According to HISS+SOC, the (100) face of tetragonal RuRh2Pt intermetallic (I4/mmm) (film thickness 7.6 Å) (remark: doubtful: it includes the strain energy of another functional's geometry) has a surface energy σ of 2.95 J/m^2. At the MS0 level, the tetragonal ordered MgSe0.8Te0.2(100) surface (I-4m2) (film thickness 4.3 Å) shows an ionisation energy of 5.93 eV. According to r2SCAN, a neutral Zn_Ga center (next to 2 N) in orthorhombic Zn3Ga2Si3N8 (Cmm2) (calculated in a cell of 32 atoms) has an average outward breathing displacement of the defect's nearest neighbours of 0.047 Å and a largest displacement of a host atom of 0.063 Å. At the PBE0 level, a Ge_Si center in monoclinic SnHfSi2O7 (C2) (with 16.7% germanium) shows a theoretical largest gap near EF of 4.836 eV and a theoretical E_gap (HOMO-LUMO) of 4.836 eV. In the lab, Hg0.8Cd0.2Te (alloy, F-43m) shows a Young's modulus of 48.1 GPa (single crystal, (111) face, Bridgman-grown). According to SevenNet-l3i5+D3(BJ) (machine-learned potential), CdHg4Te5 (Imm2) has a polycrystalline shear modulus in the Voigt-Reuss-Hill approximation of 10.73 GPa, a Hill-averaged Young's modulus of 29.40 GPa, a ν_VRH of 0.369, a polycrystalline longitudinal elastic wave velocity vl of 2.656 km/s, a transverse elastic wave velocity in the polycrystal of 1.208 km/s and a Debye temperature from elastic wave velocities of 123.9 K. According to WC, the (110) surface of Ti2MnIn (P4/mmm) (4.3 Å film) has a DOS near EF (about ±0.2 eV) of 0.939 states/eV per atom. At the rMS-RPBEl level, hexagonal Pt2Si3 (platinum silicide) (P6_3/mmc) shows a DOS near EF (about ±0.4 eV) of 0.267 states/eV per atom. At the r2SCAN level, a Sb_Te center (site 2 of 3) in monoclinic Cd6SSe2Te3 (Cm) (with 11.1% antimony) shows an a of 16.61 Å, a length of lattice vector b of 4.373 Å, a unit-cell edge length c of 10.69 Å, a ⟨d⟩ from the doped site to its 4 NNs of 2.761 Å and a relative change in volume per atom of -0.294 %. At the optB88-vdW level, a neutral V_Zr center in trigonal Hf2Zr2TaS10 (hafnium zirconium tantalum sulfide) (P-3m1) (45-atom simulation cell, with respect to the elemental phases) (remark: doubtful: it includes the strain energy of another functional's geometry) shows an E_form of 9.17 eV. At the r²SCAN+SOC level, orthorhombic YAlC (yttrium aluminum carbide) (Cmcm) shows a DOS near EF (about ±0.4 eV) of 0.133 states/eV per atom. At the WC level, a neutral H vacancy in CsB3H3 (Fm-3m) (28-atom cell, from the pure elements) (remark: doubtful: it includes the strain energy of another functional's geometry) shows an E_form of 2.30 eV. At the GFN1-xTB (tight binding) level, GaAl3As2PBi (Cm) shows a polycrystalline shear modulus in the Voigt-Reuss-Hill approximation of 21.43 GPa, a Hill-averaged Young's modulus of 56.56 GPa, a largest normal-mode wavenumber at the simulation cell's Brillouin-zone center of 338.0 cm-1, a ΔE_mix vs. R3m GaAl3P3Bi and R3m GaAl3As3Bi of -10.26 meV/atom, a ν_VRH of 0.320 and a polycrystalline longitudinal elastic wave velocity vl of 4.277 km/s. According to HSEsol, tetragonal BeCd3S4 (beryllium cadmium sulfide) (I-42m) has a theoretical energy band gap of 2.57 eV. At the HSE06 level, the (110) surface of Y3Cu2Al (P4/mmm) (4.9 Å film) shows a DOS near EF (about ±0.2 eV) of 0.809 states/eV per atom. According to MACE-MPA-0 (machine-learned potential), rock-salt PuS has a polycrystalline longitudinal elastic wave velocity vl of 3.787 km/s, a transverse elastic wave velocity in the polycrystal of 2.232 km/s and a Debye temperature from elastic wave velocities of 262.9 K. At the PET-OMat-S (machine-learned potential) level, a neutral Cr_Ga center in tetragonal CrPt6Ga intermetallic (P4/mmm) (32-atom simulation cell, with respect to the elemental phases) shows an E_form of 0.67 eV. At the r2SCAN level, P substituting for S in Na2HSI (P21/m) (1 in 8) shows a total spin moment ms of the cell of 1 μB. At the optB86b-vdW level, a Cd_Ag center (site 1 of 3) in orthorhombic Ag2SnSe3 (silver tin selenide) (Fdd2) (1 of 8 replaced) (remark: doubtful: it includes the strain energy of another functional's geometry) shows a substitution energy of -0.47 eV. At the PBEsol+U level, the (010) face of monoclinic CdSnZnO3 (cadmium tin zinc oxide) (P2_1/m) (film thickness 8.8 Å) shows an EA of 4.37 eV. According to rev-vdW-DF2, hexagonal MgRh2 intermetallic (P6_3/mmc) has a DOS near EF (about ±0.4 eV) of 0.819 states/eV per atom. At the r²SCAN+rVV10 level, rhombohedral BaPbZr2O6 (barium lead zirconium oxide) (R3) shows an effective mass of electrons of 1.29 mₑ. At the PET-MAD-S 1.6 (machine-learned potential) level, a Pb_Ca center in tetragonal CaYSe2 (calcium yttrium selenide) (P4/mmm) (1 of 8 replaced) shows a substitution energy of 3.63 eV. At the PBEsol level, the (101) face of tetragonal Mn4Al3 intermetallic (I4/mmm) (film thickness 8.4 Å) shows a theoretical energy band gap of 0.00 eV. According to LAK, hexagonal Na3LiB4C4 (P-6m2) has an effective mass of electrons of 0.30 mₑ. According to PBEsol+D3(BJ), the tetragonal ordered GaP0.5Sb0.5(110) surface (I-42d) (film thickness 12.3 Å) (remark: doubtful: it includes the strain energy of another functional's geometry) has a surface energy σ of 0.99 J/m^2. At the SG4 level, orthorhombic Nb2VGe6 (niobium vanadium germanide) (C222) shows a DOS near EF (about ±0.4 eV) of 0.413 states/eV per atom. According to PBEsol+DMFT, a neutral Co vacancy in MnCo2Ga3 (P4/mmm) (24-atom cell) has a largest long-lived d-shell local moment in the paramagnetic state of 2.882 μB and a maximum instantaneous local moment of a d shell of 3.197 μB. According to HSE03, NbW3S5Te3 (P3m1) has a DOS near EF (about ±0.4 eV) of 0.237 states/eV per atom. At the LDA level, tetragonal CdHg4SSe4 (I-4m2) shows a theoretical energy band gap of 0.00 eV. At the HSE06 level, a neutral Ni_Zn center in cubic Ni6Zn2C (nickel zinc carbide) (Fm-3m) (calculated in a cell of 36 atoms) shows a DOS near EF (about ±0.4 eV) of 0.237 states/eV per atom, a spin polarization P close to the Fermi level of -29.13 %, a total spin moment ms of the cell of 2.07 μB and a largest single-site spin moment (m_max) of 1.301 μB. At the PBEsol+SOC level, the (001) face of cubic NpAs (neptunium arsenide) (Fm-3m) (film thickness 11.4 Å) shows a DOS near EF (about ±0.2 eV) of 2.903 states/eV per atom, a largest single-site spin moment (m_max) of 3.252 μB and a largest orbital moment magnitude on any atom of 3.789 μB. According to r2SCAN, the (101) face of tetragonal Zr2Nb2Pd intermetallic (I4/mmm) (film thickness 9.8 Å) has an electron work function of 3.23 eV.